Calculated properties

Br segregated at the Σ5 (310)[001] symmetric tilt grain boundary in bcc Mo, area per solute atom of 0.78 nm²
functional: r2SCAN
remark: not checked against measurements
segregation energy to the free surface, referenced to a substitutional solute in bulk Mo, without solute migration to another surface site after cleavage (negative favours segregation): -6.40 eV